First-principles data

[rigid-ion Morse (force field)] tetragonal ZrO2: ΔE vs. fluorite phase = 0.00 meV per atom